Calculated properties

Q: What does DFT (r2SCAN) give for trigonal MgMn₃Te₆ (P3̄1c, trigonal)?
A: The magnetocrystalline anisotropy field from self-consistent r2SCAN calculations is 22.7 T, the self-consistent magnetic hardness factor κ at the r2SCAN level is 4.91, the upper bound on (BH)_max from self-consistent r2SCAN is 44 kJ/m³ and the magnetization μ_0M (r2SCAN) is 0.47 T.